| Formula | Symmetry | Case | Method | Remark | Hydrolysis energy (forming HCl) [eV per H₂O] |
|---|---|---|---|---|---|
| Cl7 Ga1 Ru1 | P-1 | anion: Cl | r2SCAN+rVV10 | - | -0.11 |
| Cl9 K2 Ta3 | C2/m | - | rev-vdW-DF2 | - | -0.71 |
| Cl6 Gd1 Rb3 | R-3c | - | r2SCAN+rVV10 | the crystal is unstable | 0.13 |